Simulation summary

crystal & space group & functional & result \\
\hline
C11H5AuCl2F5N & P-1 & r²SCAN+rVV10 & effective mass of holes at 5° to the a-axis 2.0 m_e; mh* (5° from b*) 3.6 m_e \\
CsB3O3F2(OH)2 & P21/c & r2SCAN & mh* (∥ b) 3.4 m_e; c-axis hole effective mass 32 m_e \\
C17H16O & P21 & r²SCAN+rVV10 & mh* (∥ b) 12 m_e; hole effective mass at 3° from the c* axis 19 m_e \\
ordered CuBr0.5Cl1.5 & C2/m & r²SCAN+rVV10 & mh* (∥ b) 0.34 m_e \\
C9H10F6O5 & P21 & r²SCAN+rVV10 & m*h (2° off [101]) 6.4 m_e; mh* (∥ b) 12 m_e \\
ordered Rb0.5Li0.5PmSe2 & Cmcm & r²SCAN+rVV10 & c-axis hole effective mass 0.53 m_e; hole eff. mass (a direction) 2.1 m_e; mh* (∥ b) 3.2 m_e \\
ordered RuAs0.5P1.5 & Pm & r2SCAN & m*h (3° off [10−1]) 0.23 m_e; mh* (∥ b) 0.34 m_e; m*h (5° off [101]) 0.52 m_e \\
CdS2O3·2H2O & P21/c & r²SCAN+rVV10 & effective mass of holes at 6° to the a-axis 4.3 m_e; mh* (∥ b) 7.7 m_e; hole effective mass at 6° from the c* axis 30 m_e \\